Computed values

zinc-blende SiGe [#216], F–vacancy complex (F_{i}–Vac_{Ge}), an ordered alloy, charge -1, spin 1, about Cs symmetry, nucleus: Si with 4 Ge at 2.40 to 2.42 Å, 2.42 Å from the atom with the most spin, mean of 2 alike, the lower in isotropic coupling's size of 2 such; r²SCAN on HSE06 geometries (remark: the isotropic part lacks core polarization); isotropic ²⁹Si hyperfine coupling a: -12.6 MHz; axial ²⁹Si hyperfine coupling b (A∥ = a + 2b): -2.58 MHz
interstitial O at the metastable form of the coincidence interface of RuAl(110) with O-terminated α-quartz SiO2(0001), 1 solute per 1.26 nm², 10:6 surface unit cell match, twist angle 0°, SiO2 strain 1.1% and -1%; PBEsol (remark: not checked against measurements; an idealized interface, with no sites tried inside the SiO2; the partner has distorted; the clean interface may be only metastable; the interface was relaxed in a higher electronic state); segregation energy from an interstitial site in bulk RuAl (negative if bound) (most stable site): -2.71 eV
m-HfO2(-111)-supported Sb_6 cluster (bare support), lowest-energy structure lying parallel to the surface; r²SCAN+rVV10 (remark: the flat form isn't level); shortest Sb-Sb distance within the cluster: 2.77 Å; shortest distance to a surface O atom: 2.03 Å; net Bader charge on the cluster: 0.34 e; net Hirshfeld spin moment on the cluster: 0.0 μB; adhesion energy against the free cluster frozen in this shape (positive if bound): 4.10 eV
antiparallel bilayer van der Waals heterostructure of SnSe2 on ZrSe2 switching from the AbC AcB to the AbC BaC state by sliding, stacking sequence read from the bottom up, capital letters denote anions, lattice-matched by strain; rev-vdW-DF2 (remark: not checked against measurements); lattice constant: 3.803 Å; change in the electrostatic potential step (vacuum above minus below): -134.1 mV; switchable 2D polarization (half the magnitude of the change in the vertical dipole per area): 0.594 pC/m
loss of the last ligand from Al(N(CH3)2)* to form Al* and N(CH3)2* on Mo(110); rev-vdW-DF2; Al-N distance in the transition state (breaking bond): 2.75 Å; magnitude of the transition state's imaginary frequency (rigid slab): 142 cm-1; net Bader charge on the adsorbate in the transition state: 0.11 e; zero-point correction to the forward barrier: -0.04 eV
monoclinic (P21/c) Hf0.5Zr0.5O2 with La on 6.25% of the cation sites and compensating vacancies on 1.56% of the O sites, clamped to the polar phase's (001) plane at +3% biaxial strain, in its own lowest orientation, one quasi-random Hf15Zr15La2O63 cell; HSE06 on r²SCAN+rVV10 geometries (remark: not checked against measurements); highest filled level relative to the polar Pca21 film's (aligned at the anions): 0.04 eV; lowest empty level relative to the polar Pca21 film's (aligned at the anions): 0.15 eV
the sublimation 1/2 Zn2(C8H18NO)2(Et)2(s) → ZnC10H23NO(g) (C8H18NO has SMILES CC(CN(C)C)C(C)(C)[O-]), molecular crystal, space group P21/c, 2 formula units per primitive cell; rev-vdW-DF2 (remark: this method missed its lab check on differences between like compounds); change in zero-point energy on sublimation: -3.3 kJ/mol
MgO [Fm-3m], interstitial Cr, with the pure elements as reservoirs; rev-vdW-DF2 with HSE06 band edges (remark: a lower state may be missing; not checked against measurements); formation energy with Fermi level in mid gap: 9.11 eV; most stable charge with Fermi level in mid gap: 2 e